First-principles data

[r2SCAN+rVV10] O/Al(111) with 7.3 O atoms nm⁻² adsorbed on the originally clean surface, cell area 0.83 nm² (remark: from a provisional projection): mean O-Al ICOHP (added O bonded to 3 Al, in an fcc hollow) = -5.27 eV, mean O-Al bond order ICOBI (added O bonded to 3 Al, in an fcc hollow) = 0.50
[r2SCAN+rVV10] O/NiAl(110) with 13.0 O atoms nm⁻² adsorbed on the originally clean surface, cell area 0.92 nm² (remark: a rebuilt layer, which a real surface needn't reach; from a provisional projection; r2SCAN+rVV10's magnetism here may be an artefact): mean O-Al ICOHP (added O bonded to 3 Al, with at least one of those over 0.6 Å above it) = -5.37 eV, mean O-Al bond order ICOBI (added O bonded to 3 Al, with at least one of those over 0.6 Å above it) = 0.50